Calculated properties

According to DFT-r2SCAN, Ti_i in amorphous LaAlO₃ (charge +2 e, most stable site in each amorphous cell, cell-averaged) (remark: this method missed its lab check; a learned potential made the glass) has a distance from Ti to its nearest atom of 1.92 Å.
At the DFT-r2SCAN level, In-site Ti at the 30° P-core Shockley partial in InP [F4̄3m] (Burgers vector 1/6⟨112⟩, line along ⟨110⟩, glide plane (111), core structure: glide set, with its core atoms paired along the line, one defect per 16.7 Å of line) shows a distance from Ti to its nearest atom (in the bulk, charge 0) of 2.46 Å, a Löwdin charge of Ti (in the bulk, charge 0) of 0.94 e, a Hirshfeld moment of Ti (in the bulk, charge 0) of 0.85 μB and a relaxation volume (in the bulk, charge 0) of -6.0 Å³.